HSE06 on r²SCAN geometries run on amorphous InGaZnO4 (cooled at 3 K/ps), O atom (bonded to 1 In, 1 Ga and 2 Zn; 3.20 Å from the defect) at interstitial H (charge -1; as a hydroxyl; nearest metals Zn at 2.3 Å, Zn at 2.6 Å, Zn at 2.6 Å, In at 2.7 Å and Zn at 2.9 Å) (remark: such values missed their lab check; a learned potential made the glass; metals trap two of the electrons, and in HSE06 such forms are almost never as stable as charge +1; includes a lasting rearrangement of the glass) finished: ¹⁷O C_Q = 3.32 MHz
HSE06 on r²SCAN geometries run on amorphous In-Ga-Zn oxide (In:Ga:Zn = 2:1:2), O atom (bonded to 2 In and 1 Zn; 2.95 Å from the defect) at an O vacancy (charge 0; the missing O was bonded to 1 In, 1 Ga and 1 Zn; nearest metals Ga at 1.6 Å, Zn at 1.6 Å, In at 2.0 Å, In at 3.5 Å and Ga at 3.6 Å) (remark: such values missed their lab check; a learned potential made the glass) finished: ¹⁷O C_Q = 4.96 MHz
HSE06 on r²SCAN geometries run on a-In–Ga–Zn–O with cation ratio In:Ga:Zn = 5:1:6, O atom (neighbours Ga at 1.98 Å (which has 4 O), Zn at 2.05 Å (4 O), In at 2.16 Å (5 O), In at 2.18 Å (5 O); 2.38 Å from the defect) at an O vacancy holding one H (charge +1; as H on metal; the missing O was bonded to 1 In, 1 Ga and 2 Zn; nearest metals Ga at 1.8 Å, Zn at 2.0 Å, In at 2.1 Å, Zn at 2.7 Å and Zn at 3.0 Å) (remark: such values missed their lab check; a learned potential made the glass) finished: ¹⁷O C_Q = -1.78 MHz, EFG asymmetry parameter η = 0.66
r²SCAN with semicore states run on a-In–Ga–Zn–O with cation ratio In:Ga:Zn = 1:2:1, O atom (bonded to 2 In, 1 Ga and 1 Zn at 1.87 to 2.48 Å), pristine structure from quench run 1 (remark: such values missed their lab check; a learned potential made the glass) finished: ¹⁷O C_Q = 3.36 MHz
HSE06 on r²SCAN geometries run on amorphous In-Ga-Zn oxide (In:Ga:Zn = 4:2:3), O atom (bonded to 3 In; to 4 In without the defect; 2.59 Å from the defect) at interstitial H (charge -1; as a hydroxyl; nearest metals Zn at 2.4 Å, In at 2.6 Å, In at 2.6 Å, In at 3.0 Å and In at 3.0 Å) (remark: such values missed their lab check; a learned potential made the glass; it may ionize in a larger cell; metals trap two of the electrons, and in HSE06 such forms are almost never as stable as charge +1; includes a lasting rearrangement of the glass) finished: ¹⁷O C_Q = 4.91 MHz
HSE06 on r²SCAN geometries run on a-In–Ga–Zn–O with cation ratio In:Ga:Zn = 2:1:1, O atom (bonded to 1 In, 2 Ga and 1 Zn; 3.44 Å from the defect) at an O vacancy (charge +2; the missing O was bonded to 2 Ga and 1 Zn; nearest metals Zn at 2.0 Å, Ga at 2.2 Å, Ga at 2.3 Å, Ga at 2.5 Å and Ga at 3.3 Å) (remark: such values missed their lab check; a learned potential made the glass) finished: ¹⁷O C_Q = 1.90 MHz
HSE06 on r²SCAN geometries run on amorphous Ga2O3 (a-Ga2O3), O atom (bonded to 4 Ga; 3.54 Å from the defect) at interstitial H (charge +1; as a hydroxyl; nearest metals Ga at 2.4 Å, Ga at 2.6 Å, Ga at 2.6 Å, Ga at 3.1 Å and Ga at 3.4 Å) (remark: such values missed their lab check; a learned potential made the glass; includes a lasting rearrangement of the glass) finished: ¹⁷O C_Q = -1.77 MHz
LAK on r²SCAN geometries run on a-In–Ga–Zn–O with cation ratio In:Ga:Zn = 3:1:2, O atom (bonded to 2 In and 2 Zn; 3.30 Å from the defect) at an O vacancy (charge 0; the missing O was bonded to 1 In, 1 Ga and 2 Zn; nearest metals In at 1.4 Å, Zn at 1.8 Å, Zn at 2.6 Å, Ga at 3.0 Å and Ga at 3.6 Å) (remark: such values missed their lab check; a learned potential made the glass) finished: ¹⁷O C_Q = -1.85 MHz
LAK on r²SCAN geometries run on non-crystalline In-Ga oxide of metal composition In:Ga = 1:1, O atom (bonded to 3 In and 1 Ga; 3.08 Å from the defect) at an O vacancy (charge 0; the missing O was bonded to 3 In; nearest metals In at 1.8 Å, In at 2.0 Å, In at 2.0 Å, Ga at 3.2 Å and In at 3.6 Å) (remark: such values missed their lab check; a learned potential made the glass; the sign means little, as η is near 1) finished: ¹⁷O C_Q = -1.38 MHz
HSE06 on r²SCAN geometries run on amorphous In2O3 (a-In2O3), O atom (bonded to 4 In; 3.28 Å from the defect) at an O vacancy (charge +2; the missing O was bonded to 3 In; nearest metals In at 2.2 Å, In at 2.4 Å, In at 2.6 Å, In at 3.2 Å and In at 3.6 Å) (remark: such values missed their lab check; a learned potential made the glass) finished: ¹⁷O C_Q = 1.37 MHz
HSE06 on r²SCAN geometries run on non-crystalline In-Zn oxide of metal composition In:Zn = 1:3, O atom (bonded to 2 In and 2 Zn; 2.69 Å from the defect) at interstitial H (charge -1; as H on metal; nearest metals Zn at 1.7 Å, Zn at 1.8 Å, Zn at 2.5 Å, Zn at 2.6 Å and Zn at 3.0 Å) (remark: such values missed their lab check; a learned potential made the glass; usually not the lowest form at this charge; includes a lasting rearrangement of the glass) finished: ¹⁷O C_Q = 1.06 MHz
HSE06 on r²SCAN geometries run on non-crystalline In-Ga oxide of metal composition In:Ga = 2:1, O atom (bonded to 2 In and 1 Ga; 3.81 Å from the defect) at interstitial H (charge -1; as a hydroxyl; nearest metals Ga at 2.4 Å, In at 2.6 Å, In at 2.6 Å, Ga at 2.8 Å and In at 2.9 Å) (remark: such values missed their lab check; a learned potential made the glass; metals trap two of the electrons, and in HSE06 such forms are almost never as stable as charge +1) finished: ¹⁷O C_Q = 4.75 MHz
r2SCAN run on amorphous In-Ga-Zn oxide (In:Ga:Zn = 10:1:1), O atom (bonded to 3 In at 2.03 to 2.12 Å), defect-free, quenched sample 3 (remark: such values missed their lab check; a learned potential made the glass) finished: ¹⁷O C_Q = -2.84 MHz, EFG asymmetry parameter η = 0.67
LAK on r²SCAN geometries run on a-In–Ga–Zn–O with cation ratio In:Ga:Zn = 1:3:6, O atom (bonded to 1 In and 3 Zn at 1.94 to 2.08 Å), pristine structure from quench run 2 (remark: such values missed their lab check; a learned potential made the glass) finished: ¹⁷O C_Q = 1.28 MHz
r2SCAN run on amorphous In-Ga-Zn oxide (In:Ga:Zn = 1:3:2), O atom (bonded to 1 Ga and 3 Zn; to 1 Ga and 2 Zn without the defect; 3.96 Å from the defect) at an O vacancy holding two H (charge +2; as one H on metal and a hydroxyl; the missing O was bonded to 1 Ga and 3 Zn; nearest metals Ga at 1.7 Å, Zn at 2.1 Å, Zn at 2.2 Å, Zn at 2.7 Å and Ga at 3.0 Å) (remark: such values missed their lab check; a learned potential made the glass; includes a lasting rearrangement of the glass; the sign means little, as η is near 1) finished: ¹⁷O C_Q = -2.72 MHz, EFG asymmetry parameter η = 0.90
r²SCAN with semicore states run on amorphous In-Ga-Zn oxide (In:Ga:Zn = 3:1:1), O atom (bonded to 1 In, 1 Ga and 2 Zn at 1.91 to 2.47 Å), defect-free, quenched sample 1 (remark: such values missed their lab check; a learned potential made the glass) finished: ¹⁷O C_Q = -3.46 MHz
LAK on r²SCAN geometries run on amorphous In-Ga-Zn oxide (In:Ga:Zn = 2:1:3), O atom (bonded to 2 In, 1 Ga and 1 Zn; to 1 In, 1 Ga and 2 Zn without the defect; 2.72 Å from the defect) at an O vacancy holding one H (charge -1; as H on metal; the missing O was bonded to 2 In and 2 Zn; nearest metals Zn at 1.9 Å, In at 1.9 Å, Zn at 2.3 Å, In at 2.6 Å and Zn at 3.7 Å) (remark: such values missed their lab check; a learned potential made the glass; it may ionize in a larger cell; metals trap two of the electrons, and in HSE06 such forms are almost never as stable as charge +1) finished: ¹⁷O C_Q = 3.76 MHz
HSE06 on r²SCAN geometries run on a-In–Ga–Zn–O with cation ratio In:Ga:Zn = 1:4:1, O atom (neighbours Ga at 1.86 Å (which has 5 O), Ga at 1.93 Å (4 O), Ga at 1.99 Å (4 O), Zn at 2.38 Å (5 O); 2.2 Å from the defect) at an O vacancy holding one H (charge +1; as H on metal; the missing O was bonded to 3 Ga; nearest metals Ga at 1.8 Å, Ga at 2.0 Å, Ga at 2.2 Å, Ga at 3.1 Å and Zn at 3.1 Å) (remark: such values missed their lab check; a learned potential made the glass) finished: ¹⁷O C_Q = 5.48 MHz, EFG asymmetry parameter η = 0.25
LAK on r²SCAN geometries run on a-In–Ga–Zn–O with cation ratio In:Ga:Zn = 1:1:2, O atom (bonded to 3 In and 1 Zn; 1.96 Å from the defect) at an O vacancy (charge +2; the missing O was bonded to 3 In and 1 Zn; nearest metals In at 2.1 Å, In at 2.2 Å, Zn at 2.4 Å, In at 2.8 Å and Zn at 3.5 Å) (remark: such values missed their lab check; a learned potential made the glass; includes a lasting rearrangement of the glass) finished: ¹⁷O C_Q = -3.49 MHz
LAK on r²SCAN geometries run on a-In–Ga–Zn–O with cation ratio In:Ga:Zn = 2:2:1, O atom (bonded to 1 In and 2 Ga at 1.84 to 2.14 Å), pristine structure from quench run 8 (remark: such values missed their lab check; a learned potential made the glass) finished: ¹⁷O C_Q = 5.98 MHz
r2SCAN run on amorphous Ga-Zn oxide (Ga:Zn = 5:1), O atom (bonded to 3 Ga; 3.02 Å from the defect) at an O vacancy (charge 0; the missing O was bonded to 3 Ga; nearest metals Ga at 1.5 Å, Ga at 1.6 Å, Ga at 2.2 Å, Ga at 3.4 Å and Ga at 3.7 Å) (remark: such values missed their lab check; a learned potential made the glass) finished: ¹⁷O C_Q = 4.88 MHz, EFG asymmetry parameter η = 0.60
HSE06 on r²SCAN geometries run on non-crystalline In-Ga oxide of metal composition In:Ga = 1:5, O atom (bonded to 1 In and 2 Ga at 1.87 to 2.13 Å), pristine structure from quench run 2 (remark: such values missed their lab check; a learned potential made the glass) finished: ¹⁷O C_Q = 6.74 MHz
HSE06 on r²SCAN geometries run on amorphous Ga-Zn oxide (Ga:Zn = 1:5), O atom (bonded to 1 Ga and 2 Zn; 2.57 Å from the defect) at interstitial H (charge +1; as a hydroxyl; nearest metals Zn at 2.6 Å, Zn at 2.7 Å, Zn at 2.8 Å, Zn at 3.0 Å and Zn at 3.0 Å) (remark: such values missed their lab check; a learned potential made the glass; includes a lasting rearrangement of the glass) finished: ¹⁷O C_Q = 4.21 MHz
HSE06 on r²SCAN geometries run on a-In–Ga–Zn–O with cation ratio In:Ga:Zn = 2:3:1, O atom (bonded to 2 In and 2 Ga; 2.71 Å from the defect) at an O vacancy (charge +2; the missing O was bonded to 1 In and 2 Ga; nearest metals In at 2.2 Å, Ga at 2.2 Å, Ga at 2.3 Å, In at 3.4 Å and Zn at 3.4 Å) (remark: such values missed their lab check; a learned potential made the glass) finished: ¹⁷O C_Q = 3.98 MHz